[HSE06 hybrid DFT] zinc-blende ZnSe [F-43m], interstitial boron (B_i): shortest B–Se bond length, q = +3 = 1.96 angstrom, shortest B–Zn bond length, q = +1 = 1.93 angstrom, shortest B–Se bond length, q = 0 = 1.86 angstrom, shortest B–Se bond length, q = -1 = 1.93 angstrom
[DD-RSH-CAM] GeAsSe [Pnna], boron incorporated on the selenium sublattice (B_Se): shortest B–Se bond length, q = -3 = 2.10 angstrom, off-centre displacement of the B atom at charge -3 = 0.80 angstrom